Calculated properties

| compound | space group | case | functional | remark | ΔE_sub [eV] |
|---|---|---|---|---|---|
| cubic BaZrO3 | Pm-3m | Cr substituting for Zr, 1 in 8 | LDA | doubtful: it includes the strain energy of another functional's geometry | 5.6 |
| Hf5Sn4 | P63/mcm, #193 | Sn-site Ga (8-fold site), 1 in 16 | PET-MAD-S 1.6 (machine-learned potential) | - | -0.8 |
| Hf5Si3 | P63/mcm, #193 | Si-site In, 1 in 12 | PET-OMat-S (machine-learned potential) | - | 2.0 |
| SnB2O3F2 | P31m, #157 | Sn-site Li, 1 in 8 | MACE-MPA-0 (machine-learned potential) | doubtful: it includes the strain energy of another functional's geometry | -1.1 |
| Sn3Si5Ge8 | Pm, #6 | Si-site Al (site 3 of 5), 1 in 10 | r2SCAN+rVV10 | - | -0.1 |
| InAl3N2P2 | Pm | Sn substituting for In, 1 in 4 | r2SCAN+rVV10 | doubtful: it includes the strain energy of another functional's geometry | 1.2 |
| hexagonal CdTe | - | Cd-site vanadium, 1 in 18 | SevenNet-0 (machine-learned potential) | - | 0.9 |
| SrPt4P6 | C2/c, #15 | P-site As (site 3 of 3), 1 in 24 | r2SCAN+SOC | - | 0.4 |
| thortveitite-type Sc2Ge2O7 | - | Ge-site As, 1 in 8 | MACE-MPA-0 (machine-learned potential) | - | 1.6 |
| Ta2GaC MAX phase | P63/mmc | Zn substituting for Ta, 1 in 16 | r2SCAN | doubtful: it includes the strain energy of another functional's geometry | 2.6 |
| MgLa3Al2 | P-3m1, #164 | La-site Sr (next to 4 Al and 4 Mg), 1 in 18 | PBEsol | - | 0.5 |
| LaRhNiSnSb | Cmme | Ge substituting for Sb, 1 in 6 | PBEsol | - | 0.0 |